DFT results

Crystal, System, Functional, Remark, Result
diamond cubic Si, "fluorine interstitial, energetically preferred configuration in each charge state", HSE06, -, "Fermi level above EV at which the stable charge state changes between +1 and -1, for a hydrostatic volume change of -1.5% 0.769 eV; Fermi level above EV at which the stable charge state changes between +1 and -1, for a hydrostatic volume change of +1.5% 0.845 eV; Ev-referenced +1/-1 charge-state transition energy at -2% biaxial strain in the (001) plane, most favourable orientation 0.651 eV; Ev-referenced +1/-1 charge-state transition energy at +2% biaxial strain in the (001) plane, most favourable orientation 0.705 eV; thermodynamic transition level (+1/-1) relative to the valence band maximum, uniaxial stress along [110] giving -1% strain, energetically preferred orientation 0.741 eV; thermodynamic transition level (+1/-1) relative to the valence band maximum, uniaxial stress along [110] giving +1% strain, energetically preferred orientation 0.805 eV"
sinoite (Si2N2O), "defect pair of an oxygen antisite on the nitrogen site and a nitrogen monovacancy, energetically preferred configuration in each charge state", HSE06, the supercell may bias an open shell's anisotropy; its two charges lie on unlike sites or axes; not checked against measurements, "Fermi level above EV at which the stable charge state changes between -1 and -2, for a hydrostatic volume change of -1.5% 5.544 eV; Fermi level above EV at which the stable charge state changes between -1 and -2, for a hydrostatic volume change of +1.5% 5.464 eV; CTL (-1/-2) referenced to the valence band edge, -2% in-plane biaxial strain on (001) 5.519 eV; CTL (-1/-2) referenced to the valence band edge, +2% in-plane biaxial strain on (001) 5.618 eV; (-1/-2) charge transition level above the VBM at -1% strain under uniaxial stress along [100] 5.530 eV; (-1/-2) charge transition level above the VBM at +1% strain under uniaxial stress along [100] 5.455 eV"
beta-Ga2O3, "lithium dopant on a gallium site, energetically preferred configuration in each charge state", HSE06, the supercell may bias an open shell's anisotropy; not checked against measurements, "Fermi level above EV at which the stable charge state changes between 0 and -1, for a hydrostatic volume change of -1.5% 1.334 eV; Fermi level above EV at which the stable charge state changes between 0 and -1, for a hydrostatic volume change of +1.5% 1.373 eV; CTL (0/-1) referenced to the valence band edge, -2% in-plane biaxial strain on (001) 1.271 eV; CTL (0/-1) referenced to the valence band edge, +2% in-plane biaxial strain on (001) 1.371 eV; (0/-1) charge transition level above the VBM at -1% strain under uniaxial stress along [100] 1.321 eV; (0/-1) charge transition level above the VBM at +1% strain under uniaxial stress along [100] 1.387 eV"
beta-Si3N4, "defect pair of a magnesium dopant on a silicon site and a nitrogen monovacancy, energetically preferred configuration in each charge state", HSE06, the supercell may bias an open shell's anisotropy; not checked against measurements, "Fermi level above EV at which the stable charge state changes between -1 and -2, for a hydrostatic volume change of -1.5% 4.461 eV; Fermi level above EV at which the stable charge state changes between -1 and -2, for a hydrostatic volume change of +1.5% 4.263 eV; CTL (-1/-2) referenced to the valence band edge, -2% in-plane biaxial strain on (001) 4.710 eV; CTL (-1/-2) referenced to the valence band edge, +2% in-plane biaxial strain on (001) 4.046 eV; thermodynamic transition level (-1/-2) relative to the valence band maximum, uniaxial stress along [100] giving -1% strain, energetically preferred orientation 4.382 eV; thermodynamic transition level (-1/-2) relative to the valence band maximum, uniaxial stress along [100] giving +1% strain, energetically preferred orientation 4.289 eV"